According to vdW-DF-cx, neutral W on the S site (W_S) in 2H-tungsten disulfide (space group P6_3/mmc, No. 194) (24-atom cell, W-rich) (remark: doubtful: it includes the strain energy of another functional's geometry) has an energy of formation of 5.03 eV. At the HSE06@PBE level, the (110) surface plane of zircon (ZrSiO4) (7.0 Å film) shows a computed direct band gap of 6.220 eV. At the LDA level, In4AlGaP3As3 (space group Cm) shows a volume per atom of 24.7 Å³ per atom. At the r2SCAN level, the (100) surface plane of ordered In0.75Ga0.25Te (space group I-42m, No. 121) (12.3 Å film) shows a CBM depth below vacuum of 4.54 eV. At the LDA level, the (0001) surface plane of Li-Hg compound LiHg3 (space group P6_3/mmc, No. 194) (7.1 Å film) shows a surface energy σ of 0.65 J/m^2. According to PBEsol, a neutral Li interstitial defect (Li_i) in yttrium scandium nitride (YScN2) (space group P3m1, No. 156) (36-atom cell) has a maximum displacement of a host atom from its unrelaxed position of 0.238 Å. At the PBE level, a neutral Be vacancy defect (Vac_Be) in beryllium zinc selenide (BeZnSe2) (space group P3m1, No. 156) (36-atom cell, from the pure elements) shows an energy of formation of 2.93 eV. At the LDA level, P substituting for Se (site 4 of 4) in WMo3S4Se4 (space group P3m1) (8.33% P) shows a computed energy gap between occupied and unoccupied states of 0.000 eV. At the PW91 level, a Sn-for-Ge substitution (Sn_Ge) in chalcopyrite cadmium germanium arsenide (1 in 8) (remark: doubtful: it includes the strain energy of another functional's geometry) shows a substitution energy of -0.11 eV. At the PBEsol level, the (11-20) surface plane of ordered CdSe0.5Te0.5 (space group P3m1, No. 156) (8.8 Å film) (remark: doubtful: it includes the strain energy of another functional's geometry) shows a surface energy σ of 0.24 J/m^2. According to MACE-MPA-0 (machine-learned potential), the Nb-Ni-Al compound NbNiAl2 (space group I-4m2, No. 119) has a lowest optical phonon frequency at Γ (imaginary shown as negative) of 123.1 cm-1. At the PBEsol level, a C-for-N substitution (C_N) in ordered Ga0.25Al0.75N (space group P-43m, No. 215) (6.25% C) shows a M_tot per cell of 0.999 μB and a maximum local spin moment of 0.248 μB. At the HSE06@PBE level, ordered In0.5Ga0.5S (space group P6_3mc, No. 186) shows a computed band gap of 1.78 eV. At the HSE06@PBE level, C substituting for N (next to 1 Nb and 1 Ta) in Ta3NbN4O4 (space group Cm) (12.5% C) shows a computed width of the largest electronic gap close to EF of 1.770 eV, a computed energy gap between occupied and unoccupied states of 0.629 eV, a M_tot per cell of 1 μB and a maximum local spin moment of 0.167 μB. At the HSEsol level, a thin film exposing the (001) face of silica (about 9 Å thick, with S for the outermost O) shows a computed band gap of 4.07 eV. According to PBE, Zr substituting for Nb in NbRuAl2 (space group I-4m2) (20% Zr) has a near-Fermi-level density of states (DOS, window half-width ≈ 0.4 eV) of 0.477 states/eV per atom.